Calculated properties

(110)-oriented pyrochlore ytterbium pyrogermanate surface, top layer a half-occupied layer of YbGe, then 2 O
functional: r²SCAN
outer atoms move out from slab middle (Yb): -0.04 Å
outer atoms move out from slab middle (Ge): -0.54 Å

(101)-oriented LaCrS₃ surface (Pnma, orthorhombic), top layer S, then La
functional: r²SCAN
outer atoms move out from slab middle (S): 0.02 Å